| formula | system | method | remark | saddle-point energy vs. neutral passivated site plus a hole at E<sub>V</sub> of Si<sub>0.75</sub>Ge<sub>0.25</sub> [eV] |
|---|---|---|---|---|
| Si dangling bond backed by three Si atoms near the interface of SiO<sub>2</sub> on Si<sub>0.75</sub>Ge<sub>0.25</sub>(001) under strain to Si | 0.8 Å into the Si0.75Ge0.25 from interface 2, total charge +1, reaction: Si-H → H in one of that atom's back bonds | HSE06 | one path at one site in one model; this method missed its lab check | 1.92 |